Simulation summary

We ran DFT (r2SCAN) on Va_Sr⁰ in rhombohedral O6PtSr3Zn (space group R-3c) (Sr-rich) and found that its defect formation enthalpy ΔH_f is 7.70 eV.

We ran DFT (r2SCAN) on Va_Ba⁰ in tetragonal Ba3In2O6 (space group I4/mmm) (site 4e at 0 0 0.18, Ba-rich) and found that its defect formation enthalpy ΔH_f is 7.99 eV.

When a neutral Tl vacancy in TlTaOBr2Cl2 (space group C2) (Tl-rich) is calculated with r²SCAN+rVV10, the defect formation enthalpy ΔH_f is 2.85 eV.

We ran DFT (r2SCAN) on Va_U⁰ in Ni3Sn-type Pt3U (U-rich) and found that its defect formation enthalpy ΔH_f is 4.88 eV.

We ran DFT (r2SCAN) on Va_S⁰ in orthorhombic Na2PdS2 (space group Cmc2_1) (site 4a at 0 0.22 0.49, S-rich) and found that its defect formation enthalpy ΔH_f is 2.54 eV.

We ran DFT (r2SCAN) on a neutral Co vacancy in CrCoRh6 (space group P4/mmm) (Co-rich) and found that its defect formation enthalpy ΔH_f is 1.62 eV.

When a neutral C vacancy in V4SiC2 (space group Cmcm) (C-rich) is calculated with DFT (r2SCAN), the defect formation enthalpy ΔH_f is 1.78 eV.

We ran DFT (r2SCAN) on Va_Ni⁰ in cubic GaNi2V (space group Fm-3m) (Ni-rich) and found that its defect formation enthalpy ΔH_f is 0.68 eV.

When Va_Ir⁰ in rhombohedral Ca3IrO6 (space group R-3) (site 3a at 0 0 0, Ir-rich) is calculated with DFT (r2SCAN), the defect formation enthalpy ΔH_f is 9.50 eV.

We ran DFT (r2SCAN) on Va_Cr⁰ in FeSi-type CrSi (Cr-rich) and found that its defect formation enthalpy ΔH_f is 1.60 eV.

We ran DFT (r2SCAN) on a neutral As vacancy in ZnAs2 (space group P21/c) (site 4e at 0.24 0.51 0.94, As-rich) and found that its defect formation enthalpy ΔH_f is 2.22 eV.

We ran DFT (r2SCAN) on a neutral N vacancy in Ti8CN7 (space group Fm-3m) (site 4b at 0.5 0.5 0.5, N-rich) and found that its defect formation enthalpy ΔH_f is 2.59 eV.

When a neutral F vacancy in Y(SeO4)F (space group C2/m) (F-rich) is calculated with DFT (r2SCAN), the defect formation enthalpy ΔH_f is 5.01 eV.

We ran DFT (r2SCAN) on Va_O⁰ in gittinsite (CaO7Si2Zr) (site 2b at 0 0.23 0.5, O-rich) and found that its defect formation enthalpy ΔH_f is 6.01 eV.

When Va_In⁰ in triclinic In4O12Sn3 (space group P1) (site 1a at 0.09 0.55 0.25, In-rich) is calculated with DFT (r2SCAN), the defect formation enthalpy ΔH_f is 7.88 eV.

When Va_Ge⁰ in orthorhombic Cr6Ge6Sc (space group Amm2) (site 4e at 0.5 0.16 0.51, Ge-rich) is calculated with DFT (r2SCAN), the defect formation enthalpy ΔH_f is 2.08 eV.

We ran DFT (r2SCAN) on a neutral Sc vacancy in Sc3Fe2Si3 (space group Cmcm) (site 4c at 0 0.13 0.25, Sc-rich) and found that its defect formation enthalpy ΔH_f is 3.36 eV.

We ran DFT (r2SCAN) on Va_Ga⁰ in triclinic Ga7InO12 (space group P-1) (site 2i at 0.42 0.41 0.79, Ga-rich) and found that its defect formation enthalpy ΔH_f is 9.18 eV.

When Va_Pr⁰ in hexagonal Cl3O6Pr3U (space group P6_3/m) (Pr-rich) is calculated with DFT (r2SCAN), the defect formation enthalpy ΔH_f is 12.48 eV.

When Va_O⁰ in orthorhombic CuGeO3 (site 4j at 0.08 0.5 0.22, O-rich) is calculated with r²SCAN+rVV10, the defect formation enthalpy ΔH_f is 3.39 eV.

We ran DFT (r2SCAN) on Va_Sr⁰ in orthorhombic Cs5Sr (space group Cmmm) (Sr-rich) and found that its defect formation enthalpy ΔH_f is -0.27 eV.

When Va_Mg⁰ in chalcopyrite As2MgSi (Mg-rich) is calculated with DFT (r2SCAN), the defect formation enthalpy ΔH_f is 3.64 eV.

When Va_Mn⁰ in tetragonal AgAs2La2MnO2 (space group P-4m2) (Mn-rich) is calculated with DFT (r2SCAN), the defect formation enthalpy ΔH_f is 1.99 eV.

We ran DFT (r2SCAN) on Va_F⁰ in rhombohedral F6PtZn (space group R-3) (F-rich) and found that its defect formation enthalpy ΔH_f is 3.53 eV.